DFT results

When the (101) facet of tetragonal V<sub>8</sub>Au in I4/mmm, #139 (11.6 Å thick film) is calculated with r2SCAN, the work function is 3.73 eV.